{"formula": "In-Ga-Zn oxide (amorphous, 10:1:1 metal atomic ratio)", "case": "O atom (bonded to 3 In and 1 Zn at 1.94 to 2.38 Å), defect-free, quenched sample 5", "xc": "LAK on r2SCAN geometries", "remark": "such values missed their lab check; a learned potential made the glass", "quadrupole coupling C_Q of ¹⁷O [MHz]": -1.70}
{"formula": "amorphous Al2O3 on an amorphous SiO2 substrate", "case": "Si atom (bonded to 4 O at 1.58 to 1.65 Å; 3.1 Å from the defect's centre; 6.1 Å into the amorphous SiO2 from the other interface) at an O vacancy (charge +2; 4.8 Å into the amorphous SiO2 from the interface) in a stack", "xc": "HSE06", "remark": "one small model of the interface; atoms move off their sites", "intrinsic-atomic-orbital (IAO) charge of Si (ground state) [e]": 1.85}
{"formula": "zinc-blende SiGe", "case": "substitutional phosphorus on the germanium site adjacent to a silicon monovacancy, an ordered alloy, net spin 1 μB at charge 0 and 2 μB at charge -1", "xc": "HSE06", "remark": "the spin is unsure; such values missed their lab check", "emission width at 0 K (electron capture at charge 0) [eV]": 0.09, "emission width at 0 K (hole capture at charge -1) [eV]": 0.07}
{"formula": "amorphous InGaO_x (In/Ga = 1/5)", "case": "Ga atom (neighbours O at 1.85, 1.85 and 1.85 Å; H at 1.59 Å; nearest metal Ga at 2.96 Å; 1.59 Å from the defect) at interstitial H (charge -1; as H on metal; nearest metals Ga at 1.6 Å, In at 2.3 Å, Ga at 3.0 Å, In at 3.1 Å and Ga at 3.2 Å)", "xc": "r2SCAN ΔSCF", "remark": "not checked against measurements; a learned potential made the glass; usually not the lowest form at this charge; without the cell's charged background, about 0.2 eV higher per unit of positive charge", "core-level Ga 2p binding-energy shift (relative to its element's mean in the defect-free film) [eV]": -0.24}
{"formula": "a perfect crystal of fcc Cu", "case": "pulled normal to (410) at 0 K with the lateral lattice held and no shear, in its smallest cell, which allows no slip, tension positive", "xc": "RPBE", "normal stress (at 33.75% strain) [GPa]": 19.0, "normal stress (at 34.5% strain) [GPa]": 19.0, "normal stress (at 36% strain) [GPa]": 18.9, "normal stress (at 39% strain) [GPa]": 18.6, "normal stress (at 42% strain) [GPa]": 18.2}
{"formula": "amorphous GaZnO_x (Ga/Zn = 1/2)", "case": "Ga atom (bonded to 4 O; 3.09 Å from the defect) at an O vacancy with one H 4.0 Å away (charge -1; as H on metal; the missing O was bonded to 1 Ga and 2 Zn; the metals nearest to the vacant site are Zn at 1.4 Å, Zn at 1.7 Å, Ga at 2.1 Å, Ga at 3.1 Å and Zn at 3.2 Å)", "xc": "HSE06 on r2SCAN geometries", "remark": "such values missed their lab check; a learned potential made the glass; metals trap two of the electrons, and in HSE06 such forms are almost never as stable as charge +1", "quadrupole coupling C_Q of ⁷¹Ga [MHz]": -4.9}
{"formula": "monoclinic arsenic(III) selenide", "sg": "C2/m, monoclinic", "case": "substitutional cadmium on the arsenic site, on the 4i site with 6 Se neighbours at a mean 2.68 Å, in the growth that favours it most, with chemical potentials relative to the elements of -1.45 eV for Cd and -0.31 eV for As", "xc": "r2SCAN+rVV10 with HSE06 band edges", "remark": "a lower state may be missing; not checked against measurements", "formation energy with Fermi level at valence band top (charge +1) [eV]": 0.96}
{"formula": "Ga2O3(010) (β phase, bare surface)", "case": "ligand transfer O* + TiF4 → O-TiF3* + F*, which hands F to a top Ga atom (originally bonded to 3 O), 1.37 nm² cell", "xc": "RPBE//r2SCAN+rVV10", "remark": "not checked against measurements; includes a rearrangement of the surface; other bonds change too; the surface is metastable, as it has a lower form", "reaction energy (from the separated reactants to the product, at the best site found) [eV]": -2.25}
{"formula": "α-quartz SiO2(10-10) with 7.6 vicinal silanols per nm²", "case": "band of the O-H stretch of hydrogen-bonded OH bonded to Si (the lower in wavenumber of 2 such; one mode per cell) at the reacting site after the step O-H* + HfCl4 → O-HfCl3* + HCl, 1.3 nm² cell", "xc": "rev-vdW-DF2", "remark": "such values missed their lab check in r2SCAN+rVV10; the product may have lower forms", "harmonic wavenumber [cm-1]": 3327}
{"formula": "Mg at the Σ3(111)[1-10] coherent twin boundary in fcc Rh", "case": "substituting for Rh, 1.33 solute atoms per nm²", "xc": "PBEsol + Landauer transport", "remark": "the same calculation in r2SCAN missed its lab check on pure metals' clean boundaries; may not be converged", "specific resistance added to the clean boundary's [fΩ m²]": 0.0784, "specific resistance [fΩ m²]": 0.156, "mean electron reflection probability [%]": 25.6, "Landauer conductance per area [×10¹⁵ S/m²]": 1.638}
{"formula": "V_O + H near the interface of o-Hf0.5Zr0.5O2(100) on amorphous SiO2", "case": "3.0 Å into the orthorhombic Hf0.5Zr0.5O2 from interface 1", "xc": "HSE06", "remark": "one site in one model; shallow levels aren't counted; the passivant doesn't stay bonded at the defect; a nearby site is lower; a lower state of another sort isn't counted; includes a wider rearrangement of the stack; its depth differs with its charge", "stable charge with the Fermi level at the VBM of orthorhombic Hf0.5Zr0.5O2 [e]": 3, "stable charge with the Fermi level at the CBM of orthorhombic Hf0.5Zr0.5O2 [e]": -1}
{"formula": "AlN(10-10) surface with one NH2 bonded to each topmost Al atom and one H to each topmost N atom", "case": "reaction NH2* + H2O2 → OOH* + NH3 (surface group's replacement), 0.93 nm² cell", "xc": "HSE06-D3(BJ)//r2SCAN+rVV10", "remark": "not checked against measurements; other bonds change too", "reaction energy (from the separated reactants to the separated products) [eV]": -0.70, "reaction energy (from the separated reactants to the adsorbed products, before desorption) [eV]": 0.03}
{"formula": "hexagonal rhenium", "sg": "P6_3/mmc, hexagonal", "case": "F interstitial at the (0001) I2 stacking fault", "xc": "r2SCAN", "Bader charge of F (on the lowest site in the fault) [e]": -0.77, "distance from F to its nearest atom (on the lowest site in the fault) [Å]": 2.075, "Bader charge of F (far from the fault) [e]": -0.77, "distance from F to its nearest atom (far from the fault) [Å]": 2.004, "relaxation volume (far from the fault) [Å³]": 11.8}
{"formula": "Ge(111):H (1 H on each outermost Ge)", "case": "recoil ejection of H from the surface, kick along the outward normal to the H atom, which has 1 H-Ge bond to the surface and is outermost, 1.25 nm² cell at 0 K", "xc": "r2SCAN", "remark": "Bader's method divides the host's own bonds unreliably", "mean Bader charge of the Ge bonded to it (before the kick) [e]": 0.28}
{"formula": "In-Ga-Zn oxide (amorphous, 2:1:2 metal atomic ratio)", "case": "H atom (neighbours Zn at 1.62 Å (which has 3 O), Zn at 1.66 Å (3 O); nearest O at 2.46 and 2.78 Å) at an O vacancy holding two H (charge 0; as two H on metals; the missing O was bonded to 2 In and 1 Zn; nearest metals Zn at 2.0 Å, In at 2.1 Å, Zn at 2.9 Å, In at 3.1 Å and Zn at 3.4 Å)", "xc": "LAK on r2SCAN geometries", "remark": "such values missed their lab check, which had only other elements; a learned potential made the glass; includes a lasting rearrangement of the glass", "quadrupole coupling C_Q of ²H [MHz]": 0.059, "field-gradient asymmetry η": 0.77}
{"formula": "zinc monoxide", "case": "substitutional molybdenum on the zinc site, charge +2, spin 1, about C3v symmetry, nucleus: O with 3 Zn at 1.97 Å and 1 Mo at 2.19 Å, 2.19 Å from the atom with the most spin", "xc": "DD-PBE0 on HSE06 geometries", "isotropic ¹⁷O hyperfine coupling a [MHz]": 1.66, "axial ¹⁷O hyperfine coupling b (A∥ = a + 2b) [MHz]": 1.35, "quadrupole coupling eQVzz/h of ¹⁷O [MHz]": 0.30, "net spin on the atom (in its Voronoi cell) [electrons]": 0.034}
{"formula": "HfO2(-111) (monoclinic, hydroxylated, terminal OH 2.3/nm², bridging OH 2.3/nm²)", "case": "band of the S-C stretch of CH3 bonded to S (mixed with the skeletal bend at S bonded to C and three O; one mode per cell) at the reacting site after the step OH* + MeSO3H → O3SMe* + H2O, 1.3 nm² cell", "xc": "PBEsol", "remark": "the product may have lower forms", "mean length of the stretching bonds [Å]": 1.761}
{"formula": "N replacing O near the interface of an amorphous HfO2 layer on amorphous InGaZn4O7", "case": "6.5 Å into the amorphous InGaZn4O7 from interface 2, at a site bonded to 1 Ga + 1 In + 2 Zn", "xc": "TASK", "remark": "one site in one model; includes a wider rearrangement of the stack; not converged with the cell's size; the same calculation in HSE06 missed its lab check", "effective correlation energy U (charge +1) [eV]": -1.32, "effective correlation energy U (charge 0) [eV]": 0.74}
{"formula": "gallium mononitride", "case": "substitutional iron on the gallium site adjacent to substitutional lithium on the gallium site, in its lowest form at each charge", "xc": "DD-r2SCAN", "remark": "its two charges lie on unlike sites or axes; not checked against measurements", "transition level above valence band (-1/-2) [eV]": 1.59, "pressure coefficient of the transition level's height above the valence band (-1/-2) [meV/GPa]": 2, "pressure coefficient of the transition level's depth below the conduction band (-1/-2) [meV/GPa]": 35}
{"formula": "N on O's site near the interface of amorphous Al2O3 on amorphous InGa3Zn2O8", "case": "0.2 Å into the amorphous InGa3Zn2O8 from interface 1", "xc": "HSE06", "remark": "one site in one model; a nearby site is lower; a lower state of another sort isn't counted; includes a wider rearrangement of the stack; an unsure charge correction; this method missed its lab check", "transition level above valence band of amorphous InGa3Zn2O8 (+5/+4) [eV]": 1.11, "transition level above valence band of amorphous InGa3Zn2O8 (+4/+3) [eV]": 1.72}
{"formula": "hafnium zirconate", "sg": "P-1, triclinic", "case": "substitutional cobalt on the hafnium site, an ordered alloy", "xc": "HSE06", "remark": "the carriers may be the host's own; a charge may not be stable; a further charge may be stable; this method missed its lab check", "highest stable charge [e]": 3}
{"formula": "decomposition CH3NH* → CH3* + NH* on MoSi2(110) (tetragonal, Mo/Si-terminated)", "xc": "harmonic transition-state theory on rev-vdW-DF2", "remark": "this method missed its lab check on barriers", "log10 of the forward rate constant in s⁻¹ (200 °C)": -2.2, "log10 of the forward rate constant in s⁻¹ (300 °C)": 0.5, "log10 of the forward rate constant in s⁻¹ (400 °C)": 2.5, "log10 of the backward rate constant in s⁻¹ (300 °C, per site at unit coverages)": -5.3}
{"formula": "trigonal tantalum heminitride", "sg": "P-3m1, trigonal", "case": "randomly distributed F_N substitutional defects, 12.1 per 100 lattice sites, or 36% of the N sites", "xc": "PBEsol", "remark": "the lattice partly rebuilt itself on relaxing; a cell changed shape, which a film might not allow", "typical distance from F to the nearest F [Å]": 2.27, "typical distance from F to the nearest N [Å]": 2.68, "typical distance from F to the nearest Ta [Å]": 2.13, "typical distance from N to the nearest N [Å]": 3.02, "typical distance from N to the nearest Ta [Å]": 2.13, "typical distance from Ta to the nearest Ta [Å]": 2.78}
{"formula": "reaction MoHCp(CO)3* → MoCp(CO)3* + H* on Mo(110) precovered with 9.1 CO per nm²", "case": "1.75 nm² cell", "xc": "harmonic transition-state theory on rev-vdW-DF2", "remark": "this method missed its lab check on clean surfaces' barriers; any barrier to entering the layer is left out; may be too fast, as any rise to the separated fragments isn't counted", "log10 of the reaction probability per collision from the gas (300 °C, if the layer doesn't block it)": 0.0}
{"formula": "β-Si3N4(0001) with 6.0 NH2 and 6.0 NH per nm²", "case": "reaction N-Zr(NEtMe)3* + N2H4 → N-Zr(NEtMe)2(NHNH2)* + HNEtMe (co-reactant's ligand exchange; following N-H* + Zr(NEtMe)4 → N-Zr(NEtMe)3* + HNEtMe; the grafted Zr is bonded to one NH and one NH2 of the surface), 1.50 nm² cell", "xc": "r2SCAN+rVV10", "highest occupied level of the slab (before the step, relative to vacuum) [eV]": -4.26, "lowest unoccupied level of the slab (before the step, relative to vacuum) [eV]": -1.07, "change in the cell's outward dipole (at the transition state, from the surface before the step) [e Å]": 0.29}
{"formula": "H-covered 4H-SiC(0001)", "case": "reaction SiH4(g) + H* → SiH3* + H2(g) (exchange with a surface group; the molecule's Si atom gives one of its own H atoms to the leaving group, and takes the surface's) at a surface Si atom, 0.98 nm² cell", "xc": "RPBE//r2SCAN+rVV10", "remark": "not checked against measurements; the path's product lies well above the lowest", "reaction energy (from the separated reactants to the separated products) [eV]": 2.18, "reaction energy (from the separated reactants to the adsorbed products, before desorption) [eV]": 2.19, "desorption energy of the gaseous product [eV]": -0.01}
{"formula": "atomic O overlayer on the Si-terminated (011) facet of IrSi", "case": "axes b < a < c, 10.2 O atoms/nm²", "xc": "r2SCAN+rVV10 on rescaled rev-vdW-DF2 geometries", "remark": "the same calculation in rev-vdW-DF2 missed its lab check on pure metals; the layer reconstructs the surface, and other reconstructions may be lower", "mean adsorption energy per O atom (O taken from gaseous H2O minus H2, negative if exothermic) [eV]": -0.69}
{"formula": "Na2Si2O5 (amorphous)", "case": "one He atom", "xc": "transition-state theory on r2SCAN+rVV10", "remark": "not checked against measurements; a learned potential made the glass; uncertain by an order of magnitude or more; a real film may be far more permeable; in some cells the top is approximate, as no saddle converged", "log10 of the permeability in mol/(m s Pa) (dilute gas, 25 °C, median over 5 cells)": -23.0, "log10 of the permeability in mol/(m s Pa) (dilute gas, 200 °C, median over 5 cells)": -19.2, "log10 of the permeability in mol/(m s Pa) (dilute gas, 400 °C, median over 5 cells)": -17.2}
{"formula": "V-doped 3C-SiC (F-43m) with 6.25% of the Si sites substituted (3.0×10²¹ cm⁻³)", "case": "periodic array of neutral dopants, at the undoped r2SCAN lattice, site symmetry -42m, no spin-orbit coupling", "xc": "LAK on r2SCAN geometries", "remark": "not checked against measurements; another form is close in energy, and other methods may prefer it; one dopant per cell can't show mixed charge states", "number of free carriers per dopant in the host's bands": 0.00}
{"formula": "a shorted capacitor of wurtzite ZnO (0001) between Re(0001) electrodes", "case": "8 cation planes thick, hcp Re strained to fit the film, single domain, planes counted from the interface that the polarization points away from", "xc": "r2SCAN+rVV10", "remark": "not checked against measurements; an interface reacted", "density of states at the Fermi level in cation plane 1 [per eV per cation]": 0.034, "density of states at the Fermi level in cation plane 2 [per eV per cation]": 0.0080, "density of states at the Fermi level in cation plane 3 [per eV per cation]": 0.0046, "density of states at the Fermi level in cation plane 4 [per eV per cation]": 0.0026, "density of states at the Fermi level in cation plane 5 [per eV per cation]": 0.0015, "density of states at the Fermi level in cation plane 6 [per eV per cation]": 0.0017}
{"formula": "aqueous-phase reaction [Co(H2O)6]²⁺ + C6H15NO3 → [Co(C6H15NO3)(H2O)2]²⁺ + 4 H2O", "case": "ligand, in any protonation state: triethanolamine", "xc": "r2SCAN-D4/SMD//B3LYP-D4 with 12 explicit outer waters", "remark": "the same calculation in ωB97M-V/SMD missed its lab check; the method's mean absolute error on like measurements is 2.9 log units", "log10 of the binding constant at 25 °C": 8.1}
{"formula": "a-InGaZnO4 obtained at a quenching rate of 3 K ps⁻¹", "case": "O atom (neighbours Ga at 1.83 Å (which has 4 O), Ga at 1.84 Å (4 O), In at 2.33 Å (4 O); 3.62 Å from the defect) at an O vacancy (charge 0; the missing O was bonded to 1 In, 1 Ga and 1 Zn; nearest metals Zn at 1.5 Å, In at 1.6 Å, Ga at 2.6 Å, Ga at 3.3 Å and In at 3.7 Å), 1 eV broadening, energy scale calibrated to ZnO's measured peak", "xc": "r2SCAN with half a core hole", "remark": "such values missed their lab check; a learned potential made the glass", "onset of the O K-edge absorption (where the cross-section reaches 0.25 Mb) [eV]": 532.20, "centroid of the O K-edge absorption (over 528 to 548 eV) [eV]": 539.06, "peak energy of the O K-edge absorption (1st of 3 peaks) [eV]": 534.9, "peak energy of the O K-edge absorption (2nd of 3 peaks) [eV]": 538.6, "peak energy of the O K-edge absorption (3rd of 3 peaks) [eV]": 543.2}